| crystal | case | functional | remark | VBM depth below vacuum [eV] |
|---|---|---|---|---|
| GeSb2Te4 | sheet | PBE+D2 | doubtful | 4.6 |